First-principles data

Li4CuZnGe2 (lithium copper zinc germanide) (space group P-4m2), (100) surface plane
functional: r2SCAN+rVV10
surface energy: 1.1 J/m2

SnO (tin oxide) (space group P2_13), (211) surface plane
functional: r2SCAN+rVV10
surface energy: 0.6 J/m2

Sc2Mo2C3 (scandium molybdenum carbide) (space group C2/m), (20-1) surface plane
functional: DFT (r2SCAN)
surface energy: 2.4 J/m2

Ag2AuGe5P6 (001) surface (space group I-42m)
functional: r2SCAN+rVV10
remark: may be polar
surface energy: 1.0 J/m2

V3AlC2 (space group P63/mmc), (10-11) surface
functional: DFT (r2SCAN)
surface energy: 2.4 J/m2

Na8Al4Ta3NbO20 (012) surface (space group P2_1/m)
functional: DFT (r2SCAN)
surface energy: 1.3 J/m2

NbNOF6 (1-10) surface (space group P-1)
functional: DFT (r2SCAN)
surface energy: 0.1 J/m2

Bi4Se5S (space group P21/m), (20-1) surface
functional: r2SCAN+rVV10
surface energy: 0.4 J/m2

Cu5Al9TiS20 (copper aluminum titanium sulfide) (space group R-3m), (10-11) surface plane
functional: DFT (r2SCAN)
surface energy: 0.6 J/m2

CoNiSi4 (cobalt nickel silicide) (space group P4/mmm), (100) surface plane, nonmagnetic calculation
functional: DFT (PBEsol)
surface energy: 1.8 J/m2

HfZr3N4 (hafnium zirconium nitride) (space group P-3m1), (10-10) surface plane
functional: DFT (r2SCAN)
surface energy: 2.1 J/m2

ordered inverse spinel MgGa2O4 (210) surface (space group P4_122)
functional: DFT (r2SCAN)
surface energy: 1.6 J/m2